Computed values

r²SCAN predicts that the TcCoAl(1 1 0) surface (I4mm, tetragonal) has an E_vac − E_F of 4.72 eV. r²SCAN predicts that the (010) surface of MnFeGa (Pnma) has an E_vac − E_F of 4.43 eV. r²SCAN predicts that the Cu4Al(1 0 0) surface (P2_13, cubic) has an E_vac − E_F of 4.46 eV. r²SCAN predicts that the Ti4GeN3(10-12) surface (P6_3/mmc, hexagonal) has an E_vac − E_F of 3.31 eV. r²SCAN predicts that the (11-22) surface of Lu5Ge3 (P63/mcm) has an E_vac − E_F of 3.47 eV. r²SCAN gives the Zr3Ga5(1 1 2) surface (Cmcm, orthorhombic) an E_vac − E_F of 4.44 eV. r²SCAN predicts that the MnNi2(0 1 0) surface (Immm, orthorhombic) has an E_vac − E_F of 3.76 eV. In the lab, Y5Si3 (P63/mcm) shows a work function of 3.5 eV. r²SCAN gives the Mn5Si3-type Y5Si3(0001) surface an E_vac − E_F of 2.35 eV.